DFT-r2SCAN predicts that CdO4Sr3 (space group No. 221) has a formation energy per atom of -2.51 eV/atom. DFT-HSE06 predicts that F6MnPd (space group No. 148) has a theoretical band gap of 3.03 eV. DFT-r2SCAN gives double perovskite IrO6Sr2Zn (space group No. 14) a theoretical minimum direct band gap of 0.80 eV. r²SCAN+rVV10 gives Ag2GeS4Zn (space group No. 121) a ρ_calc of 4.74 g/cm^3, a ΔE vs. competing phases of 30 meV atom⁻¹ and an E_coh per atom of 3.49 eV/atom. In the lab, Ag2GeS4Zn (tetragonal) shows a density of 4.6799 g/cm³ (calculated from X-ray lattice parameters).